First-principles data

Hf5TaC2 in P3m1 by r²SCAN+SOC → formation energy per atom -0.52 eV atom⁻¹
V3B2 in P4/mbm, Sc_V (12-fold site), 1 out of 18 by r2SCAN → cell parameter a 5.748 angstrom, cell parameter along the c axis 3.023 angstrom, doped-site bond distance d_avg, averaged over the 12 nearest neighbours 2.560 angstrom, change in cell volume per atom 2.220 %
In2PSb in P21/m by r2SCAN → volume 24.3 Å^3/atom
GaAl4N5 in I4/m, Pb_Ga, 1 out of 4 by r2SCAN → cell parameter a 6.549 angstrom, cell parameter along the c axis 4.129 angstrom, doped-site bond distance d_avg, averaged over the 6 nearest neighbours 2.253 angstrom, change in cell volume per atom 4.517 %